Simulation summary

N₆Ta₅ in No. 193, Ga replacing N (Ga_N) by optB86b-vdW on r2SCAN geometries (remark: not checked against measurements) => defect formation energy of dissolved Ga, chemical potentials set by bulk Ga and N₂ 4.54 eV